DFT results

According to transition-state theory on rev-vdW-DF2//r2SCAN+rVV10 (no better than guessing on published processes), the initial uptake of bis(ethylcyclopentadienyl)ruthenium after the inhibitor N,N-dimethylaniline (100 Pa; a full layer wherever it stays) on clean Ru(0001) vs. methylated amorphous SiO2 as a proxy for SiOCH, with Si-CH3 and OH densities of 2.8 and 1.4 nm⁻² (precursor at 10 Pa) (remark: this method missed its lab check on sticking probabilities; first steps on ideal surfaces, not a film's selectivity; one patch of a glass that a learned potential made; the slab may have a lower form; this approach missed its lab check on selectivity; uptake on Ru(0001) is rough; uptake on SiOCH may be too high) has a log10 of the Ru(0001)/SiOCH uptake rate ratio at 250 °C of 5.9 and a log10 of the Ru(0001)/SiOCH uptake rate ratio at 350 °C of 4.2.
At the r2SCAN-D4//PBE0-D3(BJ) level, the gas-phase reaction CH3CH(CH3)NCH2 → CH3CHCH3 + CH2N (remark: not checked against measurements) shows a ΔH_298K of reaction of 269.9 kJ mol⁻¹.
At the HSE06 on r2SCAN geometries level, a Ga atom (bonded to 4 O; 3.11 Å from the defect) at an O vacancy holding one H (charge +1; as H on metal; the missing O was bonded to 4 In; nearest metals In at 2.0 Å, In at 2.3 Å, In at 2.6 Å, In at 2.7 Å and Ga at 3.4 Å) in amorphous multicomponent oxide with In, Ga and Zn cations in a mole ratio of 10:1:1 (remark: such values missed their lab check; a learned potential made the glass; the sign means little, as η is near 1) shows a ⁷¹Ga quadrupole coupling constant (C_Q) of -10.5 MHz.
At the r2SCAN+rVV10 level, a shorted capacitor of tetragonal (P4mm) PbTiO3 (001) between SrO-ended SrNbO3(001) electrodes (17 cation planes thick, ending in TiO2, cubic perovskite SrNbO3 strained to fit the film, abrupt single-domain model, planes counted from the interface that the polarization points away from) (remark: not checked against measurements) shows a layer-resolved density of states at E_F for cation layer 1 of 0.028 per eV per cation, a layer-resolved density of states at E_F for cation layer 2 of 0.0011 per eV per cation, a layer-resolved density of states at E_F for cation layer 3 of 0.11 per eV per cation, a layer-resolved density of states at E_F for cation layer 4 of 0.0019 per eV per cation, a layer-resolved density of states at E_F for cation layer 5 of 0.19 per eV per cation and a layer-resolved density of states at E_F for cation layer 6 of 0.0030 per eV per cation.
At the transition-state theory on optB88-vdW//r2SCAN+rVV10 level, the reaction HCOOH → CHO2* + H* (by C-H scission) on bare molybdenum(110) (1.12 nm² cell, gas at 10 Pa) (remark: r2SCAN+rVV10 missed its lab check on sticking probabilities) shows a k_B T² d ln k/dT for the reaction from the adsorbed state at 250 °C of 0.39 eV, a base-10 logarithm of the unimolecular rate constant from the adsorbed state in s⁻¹ at 250 °C of 9.9, a common logarithm of the rate coefficient for the reverse process (per second) at 250 °C of 4.9 and a log10 of the reaction probability per surface collision at 250 °C of 0.0.
At the harmonic transition-state theory on optB88-vdW//rev-vdW-DF2 level, the reaction Mo((CH3)3CN)* → MoN* + CH3C(CH3)CH3* on Mo/N-terminated β-Mo2N(001) (remark: the same calculation in rev-vdW-DF2 missed its lab check on barriers; the barrier may be too low, as DFT didn't follow the whole path) shows a log₁₀(k_−1/s⁻¹), reverse step, per site with θ = 1 for each reacting adsorbate, T = 300 °C of -0.2.
At the r2SCAN+rVV10 level, the reaction O(surface) + 2 HF(g) → 2 F(surface) + H2O(g) on surface obtained from bare rutile TiO2(110) by removing 2.6 O per nm² and incorporating 2 F for every O lost (1.15 nm² cell) (remark: not checked against measurements; sensitive to the slab's thickness) shows an average ΔE of reaction over the coverage range from zero to the present coverage of -1.86 eV and an average reaction energy from 1.7 per nm² to this coverage of -1.59 eV.
According to HSE06 (partly with r2SCAN force constants) + T-matrix, hydrogen in an interstitial position in InN (indium nitride) (charge +1) (remark: not checked against measurements; the defect's scattering is probably a little low; a weak resonance can come from the cell's size; from a small supercell, whose images affect the defect strongly; rough, as an atom is too loosely held to be harmonic) has a resonance frequency for phonon scattering of 2.3 THz.
At the r2SCAN on HSE06 geometries level, a silicon vacancy in β-silicon nitride (charge 0, spin 1, about Cs symmetry, nucleus: Si with 4 N at 1.73 to 1.74 Å, 4.38 Å from the atom with the most spin, mean of 2 alike) (remark: the isotropic part lacks core polarization) shows a Fermi-contact hyperfine coupling a for silicon-29 of -1.78 MHz and a ²⁹Si anisotropic HFCC A_aniso (A∥ = A_iso + 2A_aniso) of -0.36 MHz.
According to RPBE on r2SCAN+rVV10 geometries, one Ru atom on free-standing monolayer 1H-MoS2 with two neighbouring empty S columns (remark: the same calculation in r2SCAN+rVV10 missed its lab check) has a maximum binding energy over all sites, relative to the free atom (positive = bound) of 4.22 eV, a saddle-point energy for permeation relative to the free atom of -2.63 eV, an energy at the most stable site relative to an adatom on the pristine sheet of -1.96 eV and an energy difference between the penetration transition state and an adatom on the pristine sheet, positive if the transition state is higher of -0.37 eV.
According to r2SCAN+rVV10//rev-vdW-DF2, the CCHCHCHC* + O* → CCHCHCC* + OH* step on the (10-15) surface of Ru (remark: the same calculation in rev-vdW-DF2 missed its lab check) has an activation barrier with respect to the separately adsorbed reactants of 1.94 eV.
According to r2SCAN meta-GGA, an O atom (bonded to 2 Ga and 2 Zn; to 1 Ga and 2 Zn without the defect; 2.65 Å from the defect) at interstitial H (charge -1; as H on metal; nearest metals Ga at 1.6 Å, Ga at 2.0 Å, Zn at 2.6 Å, Zn at 3.1 Å and In at 3.3 Å) in amorphous multicomponent oxide with In, Ga and Zn cations in a mole ratio of 2:1:3 (remark: such values missed their lab check; a learned potential made the glass; usually not the lowest form at this charge) has an electric quadrupole coupling constant C_Q of the O-17 nucleus of 3.42 MHz and a η_Q of 0.63.